{"compound": "low-quartz SiO2 (0001) surface covered with geminal silanols at 9.7 OH groups per nm²", "system": "etch step (*O)2SiF2 + HCl(g) + H2O(g) → (*O)SiClF2 + *OH + H2O(g) (HCl breaking the Si-O back bond, with H2O as the proton's relay), cell area 1.44 nm²", "method": "rev-vdW-DF2//r2SCAN+rVV10", "remark": "r2SCAN+rVV10 missed its lab check on barriers; a higher saddle may lie on the way; the saddle covers only a later part of the step", "energy of the transition state with respect to the infinitely separated reactants [eV]": 0.58}